(001) manganese phosphide surface (space group Pnma, #62), 11.6 Å thick
functional: DFT-PBE
remark: doubtful: it includes the strain energy of another functional's geometry
surface energy: 2.3 J/m²

(100) SrPdZnSi2 surface (space group I-4m2, #119), 8.5 Å thick
functional: DFT (LDA)
remark: doubtful: it includes the strain energy of another functional's geometry
surface energy: 1.3 J/m²

KAlMo2O8 (space group P-3m1), (10-10) surface, 9.7 Å film
functional: DFT-PBEsol
remark: doubtful: it includes the strain energy of another functional's geometry
surface energy: 2.0 J/m²

(11-20) In5P3As2 surface (space group R3m, #160), 8.6 Å thick
functional: PET-MAD-S 1.6 (machine-learned potential)
surface energy: 0.6 J/m²

(010) M'-type lutetium tantalate surface, 10.8 Å thick
functional: MACE-MPA-0 (machine-learned potential)
surface energy: 0.8 J/m²

(10-10) Zr2AlN surface (space group P6_3/mmc, #194), 5.6 Å thick
functional: DFT-PBEsol
surface energy: 2.2 J/m²

(001) HZO surface (space group P2_1, #4), 10.6 Å thick
functional: DFT-PBE
surface energy: 2.0 J/m²

galena (lead sulfide), (110) slab, 8.3 Å thick
functional: DFT (LDA)
surface energy: 0.5 J/m²